DFT results

When Si-C bond breaking by acid hydrolysis (H3O⁺, aqueous) in the Si(OH)3-CH3 cluster model of a low-dielectric-constant organosilicate (1 further explicit water, etchant at 1 mol/L, dissociative path) is calculated with ωB97M-V/C-PCM//B3LYP-D4 (remark: this method missed its lab check; the change with temperature is unreliable; with so few waters the barrier may be far off), the lg(k/s⁻¹) per bond from Eyring theory at 80 °C and c(etchant) = 1 mol/L is -10.7 and the lg(k/s⁻¹) per bond from Eyring theory at 160 °C and c(etchant) = 1 mol/L is -7.7.